First-principles data

tetragonal ScTi$_{4}$Rh$_{5}$ intermetallic (space group P4/mmm); r2SCAN; volume 15 Å³ per atom
monoclinic Ag$_{3}$In$_{2}$Sn$_{2}$ intermetallic (space group C2/m); PBEsol; volume 22 Å³ per atom
orthorhombic MnCo$_{5}$Ni$_{4}$ intermetallic (space group Pmmm); HSE06 (remark: doubtful); volume 12 Å³ per atom
TiVCoAl (space group F-43m); PBEsol; volume 13 Å³ per atom
trigonal TaZr$_{2}$C$_{2}$N (space group P3m1); r2SCAN; volume 12 Å³ per atom
cubic cesium thallium manganese chloride Cs$_{2}$TlMnCl$_{6}$ (space group Fm$\bar{3}$m); PET-OMat-S (machine-learned potential); volume 32 Å³ per atom
orthorhombic vanadium platinum carbide V$_{5}$PtC$_{2}$ (space group Immm); r2SCAN; volume 11 Å³ per atom
rhombohedral BaRh$_{2}$Zn intermetallic (space group R3m); r2SCAN+SOC; volume 23 Å³ per atom
tetragonal rubidium gold sulfide RbAuS$_{2}$ (space group P4/mbm); r2SCAN+SOC; volume 27 Å³ per atom
rhombohedral TiTa$_{2}$NbMo$_{4}$ intermetallic (space group R$\bar{3}$m); r2SCAN; volume 16 Å³ per atom
trigonal ordered BaAl$_{1.5}$Ga$_{0.5}$O$_{4}$ (space group P3); r2SCAN; volume 15 Å³ per atom
orthorhombic magnesium molybdenum nitride Mg$_{3}$MoN$_{3}$ (space group Cmcm); PET-OMAD-S (machine-learned potential); volume 12 Å³ per atom
tetragonal rubidium chloride RbCl$_{2}$ (space group I4/mmm); HSE06; volume 39 Å³ per atom
monoclinic Sn$_{2}$ZrS$_{2}$Se$_{4}$ (space group C2/m); SevenNet-l3i5+D3(BJ) (machine-learned potential); volume 24 Å³ per atom
ZrTiGe (space group P-62m); r2SCAN; volume 19 Å³ per atom
tetragonal ZnLiFrPo$_{2}$ (space group I$\bar{4}$m2); PBEsol; volume 33 Å³ per atom
monoclinic In$_{2}$ZnCu$_{2}$Se$_{4}$S (space group Cm); PBEsol; volume 23 Å³ per atom
hexagonal Ti$_{4}$C$_{2}$PSe (space group P$\bar{6}$m2); PBEsol; volume 13 Å³ per atom
trigonal tantalum titanium carbide TaTi$_{2}$C$_{3}$ (space group P$\bar{3}$m1); SevenNet-0 (machine-learned potential); volume 11 Å³ per atom
tetragonal hafnium telluride HfTe$_{4}$ (space group P4/mcc); HISS; volume 32 Å³ per atom
orthorhombic LaPS (space group Pnma); r2SCAN; volume 23 Å³ per atom
monoclinic indium selenide In$_{3}$Se$_{4}$ (space group C2/m); PBEsol; volume 26 Å³ per atom
tetragonal WPt$_{4}$Cu$_{3}$ intermetallic (space group I4/mmm); PBEsol; volume 14 Å³ per atom
tetragonal cesium ruthenium phosphide CsRu$_{2}$P$_{2}$ (space group I4/mmm); SevenNet-0 (machine-learned potential); volume 23 Å³ per atom